First-principles data

Formula	Space group	Case	Functional	Result
Li3GaI6	C2/m	-	r2SCAN+rVV10	density 3.82 g/cm³; energy above competing phases 45 meV/atom; cohesive energy 2.67 eV/atom
Ba2(BF4)F3	I-4m2	-	PBEsol	density 4.25 g/cm³
L21 Fe2VAl	-	-	r²SCAN	density 6.96 g/cm³; cohesive energy 4.66 eV/atom
LiNi2TeO6	R3	-	r²SCAN	density 5.75 g/cm³; energy above competing phases 11 meV/atom; cohesive energy 4.34 eV/atom
PdInSn	R-3m	non-spin-polarized	r²SCAN	density 8.48 g/cm³; cohesive energy 3.68 eV/atom; states at Fermi level 0.352 per eV per atom
vacancy-ordered double perovskite cesium hexachloropalladate(IV)	-	-	PBE	density 3.29 g/cm³; energy above competing phases -104 meV/atom; cohesive energy 2.78 eV/atom
C15b AuBe5	-	-	r²SCAN	density 7.09 g/cm³; cohesive energy 3.83 eV/atom; states at Fermi level 0.15 per eV per atom
LaCu4Si2	Cmmm	-	r²SCAN	density 6.87 g/cm³; energy above competing phases 44 meV/atom; cohesive energy 4.52 eV/atom; states at Fermi level 0.29 per eV per atom